| Crystal | Symmetry | Case | Theory | Remark | Density of states within about 0.2 eV of the Fermi level [states/eV per atom] |
|---|---|---|---|---|---|
| InAg | Pm | +0.8% equibiaxial strain in (001) | PBEsol | doubtful: this method may have relaxed the cell to another structure than the given one | 0.303 |
| IrO2 | P42/mnm | (110) in-plane biaxial strain of +2%, no out-of-plane cell relaxation | optB88-vdW | - | 0.530 |